## a-SiO2 (4.1 OH/nm²), reaction O-H* + MoCp2H2 → O-MoH(C5H5)2* + H2 (MoCp2H2 = bis(cyclopentadienyl)dihydridomolybdenum) at a full inhibitor layer of (dimethylamino)trimethylsilane (bound by SiMe3(NMe2) + H* → SiC3H9* + C2H7N; 2.8 per nm²), less one molecule per cell,, surface cell area 1.45 nm², p = 10 Pa
transition-state theory on HSE06-D3(BJ)//r²SCAN+rVV10 results
remark: not checked against measurements; a spectator ligand has slipped on or left its metal; one patch of a glass that a learned potential made; the slab has a lower form; with estimated vibrations
log10 of the net rate per site in s⁻¹, ignoring competing reactions (150 °C): -23.2
log10 of the net rate per site in s⁻¹, ignoring competing reactions (250 °C): -18.8
log10 of the net rate per site in s⁻¹, ignoring competing reactions (350 °C): -15.9